First-principles data

Q: What does r2SCAN+rVV10 give for the reaction Hf* + 4 F* + 4 H2O(g) → Hf vacancy + Hf(OH)4(g) + 4 HF(g) at a top Hf atom (originally bonded to 6 F) on (100) HfF₄ (1.52 nm² supercell) (remark: this method missed its lab check on which materials etch)?
A: The overall reaction energy per atom removed is 5.91 eV.

Task: estimate the rev-vdW-DF2//r2SCAN+rVV10 result for the reaction Sn* + 4 F* + 2 CO(g) → Sn vacancy + SnF4(CO)2(g) at a top Sn atom (originally bonded to 6 F) on (001) SnF₄ (1.65 nm² supercell) (remark: not checked against measurements).
Answer: overall reaction energy per atom removed 2.84 eV

Q: What does ωB97M-V//r2SCAN+rVV10 give for the reaction Hf* + 4 F* + 3 CF3COOH(g) → Hf vacancy + HfF(CF3COO)3(g) + 3 HF(g) at a top Hf atom (originally bonded to 6 F; already out on the surface, 6.3 Å from its lattice site) on fluorine-terminated m-HfO₂(1̄11) with a F surface density of 18.3 nm⁻² (on a reconstructed surface, cell area 1.31 nm²) (remark: r2SCAN+rVV10 missed its lab check on which materials etch; the surface has many rebuilt forms, and lower ones may exist; the surface is metastable, as it has a lower form)?
A: The overall reaction energy per atom removed is 2.97 eV.

Task: estimate the rev-vdW-DF2//r2SCAN+rVV10 result for the reaction Zn* + 2 F* + 2 Al(CH3)3(g) → Zn vacancy + Zn(CH3)2(g) + 2 AlF(CH3)2(g) at a top Zn atom (originally bonded to 5 F) on ZnF2(101) (1.32 nm² cell) (remark: r2SCAN+rVV10 missed its lab check on which materials etch).
Answer: overall reaction energy per atom removed 0.47 eV